ReO3-type WO3, under an applied pressure of 20 GPa
functional: MN12-SX
calculated lowest direct band-gap energy E_dir: 3.342 eV
experimental value: WO3 (P21/c) at ambient pressure: smallest direct gap = 3.5 eV (direct optical gap, photoelectrochemical)

trigonal ordered Mg0.125Cd0.5Zn0.375S [P3m1, trigonal], uniaxially strained by +1.6% along [0001], zero transverse strain
functional: DFT-r2SCAN
calculated energy band gap: 1.69 eV